DFT results

r²SCAN with half a core hole run on amorphous InGaZnO_x (In/Ga/Zn molar ratio 3/1/1), O atom (neighbours Ga at 1.84 Å (which has 4 O), Zn at 2.04 Å (5 O), Zn at 2.17 Å (4 O), In at 2.22 Å (4 O); 2.71 Å from the defect) at an O vacancy (charge 0; the missing O was bonded to 2 In and 2 Zn; nearest metals In at 1.6 Å, In at 1.8 Å, Zn at 2.3 Å, Zn at 2.5 Å and Zn at 3.2 Å) (remark: such values missed their lab check; a learned potential made the glass; includes a lasting rearrangement of the glass) finished: defect-induced shift of the same atom's O K-edge onset = -0.55 eV, centre-of-gravity shift of the O K-edge absorption spectrum with respect to the same atom in the defect-free cell = -0.24 eV
LAK with a full core hole on r²SCAN geometries run on amorphous In-Ga oxide (In:Ga = 1:5), O atom (of a hydroxyl; neighbours Ga at 1.91 Å (which has 4 O), Ga at 1.95 Å (5 O); H at 0.992 Å; 0.99 Å from the defect) at interstitial H (charge +1; as a hydroxyl; nearest metals Ga at 2.3 Å, Ga at 2.5 Å, Ga at 2.6 Å, Ga at 2.7 Å and Ga at 2.9 Å) (remark: such values missed their lab check; a learned potential made the glass) finished: defect-induced shift of the same atom's O K-edge onset = 1.72 eV, centre-of-gravity shift of the O K-edge absorption spectrum with respect to the same atom in the defect-free cell = 0.77 eV
r²SCAN with a full core hole run on amorphous In-Ga-Zn oxide (In:Ga:Zn = 2:3:1), O atom (of a hydroxyl; neighbours Ga at 1.88 Å (which has 4 O), In at 2.15 Å (6 O); H at 0.975 Å; 0.98 Å from the defect) at interstitial H (charge +1; as a hydroxyl; nearest metals Ga at 2.4 Å, Ga at 2.6 Å, In at 2.7 Å, Ga at 2.8 Å and Ga at 3.0 Å) (remark: such values missed their lab check; a learned potential made the glass) finished: defect-induced shift of the same atom's O K-edge onset = 1.93 eV, centre-of-gravity shift of the O K-edge absorption spectrum with respect to the same atom in the defect-free cell = 0.85 eV
r²SCAN with a full core hole run on amorphous In-Ga-Zn oxide (In:Ga:Zn = 3:2:1), hydroxyl's O at interstitial H (charge +1) (remark: such values missed their lab check; a learned potential made the glass; some sites include a lasting rearrangement of the glass) finished: average defect-induced shift in the oxygen K-edge absorption onset over the 8 sites with 2 In and 1 Ga bonded neighbours, each referenced to the same atom without the defect = 2.05 eV, average defect-induced shift in the oxygen K-edge absorption onset over the 4 sites with 2 In and 1 Zn bonded neighbours, each referenced to the same atom without the defect = 1.73 eV, average defect-induced shift in the oxygen K-edge absorption onset over the 5 sites with 1 In and 1 Ga bonded neighbours, each referenced to the same atom without the defect = 1.79 eV, shift of the intensity-weighted mean energy of the oxygen K-edge absorption from the same atom's defect-free value, averaged across 32 sites = 0.93 eV, defect-induced shift of the O K-edge XAS centroid for the same atom (lowest of 32 sites) = 0.46 eV, defect-induced shift of the O K-edge XAS centroid for the same atom (highest of 32 sites) = 1.55 eV